Computed values

monoclinic AlCu (space group C2/m), off-stoichiometric, +0.2 at.% Cu, cell angle beta = 125 deg by r²SCAN + dilute-defect thermodynamics (remark: this method missed its lab check on diffusion in compounds; a lower path may exist) -> Q$_{eff}$ ∥ c (300 °C, Al antisite-vacancy pair, formation + migration) 2.98 eV, Q$_{eff}$ ∥ c (300 °C, Cu antisite-vacancy pair, formation + migration) 2.27 eV
F-43m SiGe containing 7.3×10²⁰ cm⁻³ of In_Si defects (3.12% of Si sites), ordered alloy phase, periodic dopants in the neutral charge state, undoped r2SCAN lattice vectors, spin-orbit effects omitted by LAK on r²SCAN geometries (remark: the same calculation in HSE06 missed its lab check) -> calculated bandgap shift of the undoped host with the same number of holes and a uniform compensating background 0.015 eV, m*$_{opt}$ (undoped host + jellium, same hole concentration) 0.335 m_0, ħω_p (unscreened, undoped host with jellium background, equal hole density) 1.74 eV
surface reaction cyclo[CH$_2$CH$_2$CH$_2$CH$_2$CHCH](ads) → cyclo[CH$_2$CH$_2$CH$_2$CHCHCH](ads) + H(ads) on tetragonal WSi$_2$(112) (Si termination) by r²SCAN+rVV10//rev-vdW-DF2 (remark: the same calculation in rev-vdW-DF2 missed its lab check) -> activation energy (E$_a$) relative to the adsorbed reactant state 0.77 eV, apparent activation energy relative to the gas-phase reactant -0.79 eV
a shorted capacitor of polar (Pca21) Hf0.5Zr0.5O2 (001) between Si-ended CoSi2(001) electrodes, 6 cation planes thick, ordered alloy, fluorite-type CoSi2 strained to fit the film, abrupt single-domain model, polarization counted from cubic fluorite by HSE06 band edges on the r²SCAN+rVV10 line-up (remark: this method missed its lab check; the electrode is strained by up to 5.1%; the film is so thin that its interfaces distort its middle) -> electron SBH at the interface on the tail side of the polarization vector 1.97 eV, electron injection barrier at the electrode to which the polarization points 1.88 eV, p-type SBH (polarization away from the interface) 3.84 eV, Schottky barrier for holes Φ$_{Bp}$ (P toward the contact) 3.93 eV